Simulation summary

Crystal & Space group & Case & Theory & Remark & Total energy with respect to the ferromagnetically initialized calculation [meV per Cr atom] \\
\hline
CrPtF6 & P-1 & spins alternating (001) planes & r2SCAN meta-GGA & doubtful: it includes the strain energy of another functional's geometry & 337.1 \\